First-principles data

At the r²SCAN level, cubic TaC [Fm-3m] (remark: not checked against measurements) shows a bulk ballistic G/A along [110] (T = 300 K) of 1.07 ×10¹⁵ S/m².